With HSE, we obtain for Hf$_{3}$Ni$_{6}$Zn$_{2}$Ga intermetallic in #71 a volume of 14 Å³/atom. Calculations on the barium gallium oxide BaGa$_{2}$O$_{4}$ in #5 with SevenNet-0 (machine-learned potential) yield a formation energy of -2.3 eV/atom. Calculations on Mg3CdO4 in Imm2 with GGA-PBEsol yield a mean electron effective mass of 0.29 m_e. With WC, we obtain for the hafnium titanium vanadium nitride HfTiVN$_{3}$ in #156 (biaxially strained by +1.6% in the (0001) plane) a volume of 10 Å³/atom. Calculations on the yttrium palladium silver germanide YPdAgGe$_{2}$ in #119 with MACE-MPA-0 (machine-learned potential) yield a lowest optical phonon at the zone centre (negative if imaginary) of 63.73 cm⁻¹. Calculations on NbAu$_{6}$Ga intermetallic in #123 with GGA-PBEsol yield a bulk modulus of 163 GPa. Calculations on Ge$_{6}$Se$_{2}$Te$_{3}$S in #5 with sX-LDA yield a calculated band gap of 0.3 eV. With GGA-PBEsol, we obtain for the niobium boride NbB$_{2}$ in #166 a density of states within about 0.2 eV of the Fermi level of 0.535 states/eV per atom, a mean Fermi velocity of 4.660 10⁵ m/s, a shear modulus (Hill average) of 142.1 GPa, a Young's modulus (Hill average) of 356.9 GPa, an elastic constant C11 of 368.5 GPa and an elastic constant C12 of 187.3 GPa. Experiment gives NbB2 (P6/mmm) a Young's modulus of 630 GPa. With WC, we obtain for BaScGeF in #129 (under biaxial strain of +2% in the (110) plane, other dimensions fixed) an energy relative to the unstrained cell of 5.446 meV/atom and a mean in-plane stress, positive in tension of 1.827 GPa. With MACE-MPA-0 (machine-learned potential), we obtain for the calcium lead tin telluride CaPb$_{2}$SnTe$_{4}$ in #123 (biaxially strained by -2.4% in the (001) plane) a volume of 33 Å³/atom. With HSE06+D3, we obtain for H in #139 (pressure: 2 GPa) (remark: doubtful: two programs disagree under rVV10) a volume of 8 Å³/atom. With LDA, we obtain for Mg$_{2}$Sn$_{2}$Se$_{3}$Te in #8 (biaxially strained by -2% in the (100) plane) a volume of 24 Å³/atom. With PET-MAD-S 1.6 (machine-learned potential), we obtain for Na$_{3}$IF$_{2}$ in #164 a shear modulus (Hill average) of 16.50 GPa, a Young's modulus (Hill average) of 42.04 GPa, an elastic constant C11 of 58.90 GPa, an elastic constant C12 of 24.72 GPa, an elastic constant C13 of 21.86 GPa and an elastic constant C33 of 35.06 GPa. Calculations on the cesium potassium silver oxide CsKAg$_{2}$O$_{4}$ in #5 (biaxially strained by -2% in the (001) plane) with r2SCAN+D3(BJ) yield a calculated band gap of 1.5 eV. Calculations on the strontium lead sulfide SrPb$_{5}$S$_{6}$ in #12 with optPBE-vdW yield a formation energy of -1.0 eV/atom. With SevenNet-0 (machine-learned potential), we obtain for Pb6ZnSe7 in I4/mmm a bulk modulus of 34 GPa. Calculations on Ir$_{3}$P$_{3}$I$_{5}$Cl in #157 with MACE-MPA-0+D3(BJ) (machine-learned potential) yield a formation energy of -0.5 eV/atom. Calculations on In$_{3}$BSbAs$_{3}$ in #160 with optB86b-vdW (remark: doubtful: it includes the strain energy of another functional's geometry) yield a formation energy of 0.1 eV/atom. With WC, we obtain for the barium copper germanide BaCuGe$_{2}$ in #166 (remark: doubtful: the average over energy may be far from the value at the Fermi level itself, and can even change the other way) a density of states within about 0.2 eV of the Fermi level of 0.356 states/eV per atom. Calculations on Pb$_{5}$S$_{3}$Se$_{2}$ in #166 with PET-MAD-S 1.6 (machine-learned potential) yield a volume of 28 Å³/atom. With GGA-PBEsol, we obtain for the titanium carbide Ti$_{2}$C in #164 a volume of 13 Å³/atom. Calculations on CoSb2-type IrN$_{2}$ (+1.5% strain applied along the [100] axis) with PET-OMat-S (machine-learned potential) yield a volume of 9 Å³/atom. With r2SCAN-L, we obtain for BaBiO2I in I4mm (+4.5% shear strain between [100] and [001]) an energy relative to the unstrained cell of 2.116 meV/atom and a shear stress of 0.604 GPa. With r2SCAN+D3(BJ), we obtain for CuSiO3 in Pmma (-0.5% biaxial strain in the (001) plane) (remark: not the ground state) a largest spin moment on one atom of 0.722 μB, an energy relative to the unstrained cell of 0.330 meV/atom and a mean in-plane stress, positive in tension of -0.945 GPa. With HSE, we obtain for CaCoSn in P4/nmm a transverse speed of sound in a polycrystal of 2.443 km/s and an elastic Debye temperature of 279.8 K. Calculations on the titanium cobalt selenide Ti$_{6}$CoSe$_{2}$ in #189 with AM05 yield a density of states within about 0.2 eV of the Fermi level of 0.711 states/eV per atom. Calculations on AgCu$_{2}$Al$_{2}$ intermetallic in #156 with GGA-PBEsol yield a volume of 15 Å³/atom. With GGA-PBEsol, we obtain for Sn$_{2}$GePb$_{5}$ in #160 a lowest optical phonon at the zone centre (negative if imaginary) of 14.80 cm⁻¹. Calculations on the potassium indium niobium oxide K$_{3}$InNb$_{2}$O$_{8}$ in #164 with r²SCAN yield a density of 3.899 g/cm³, a mean distance to the nearest neighbour of 2.036 Å, a lattice constant a of 5.973 Å, a lattice constant c of 7.526 Å and a mean distance from the In site to its 6 nearest neighbours of 2.161 Å. Calculations on Co$_{5}$IrNi$_{3}$ intermetallic in #157 with r2SCAN+rVV10 yield a volume of 11 Å³/atom. Calculations on the zirconium aluminum nitride Zr$_{2}$AlN in #166 with PET-OMAD-S (machine-learned potential) yield a bulk modulus of 131 GPa. With GGA-PBEsol, we obtain for the calcium gold oxide CaAuO$_{2}$ in #12 (at the lattice parameters of SrAuO$_{2}$) (remark: without LO-TO splitting) a highest zone-center phonon frequency of 549 cm-1.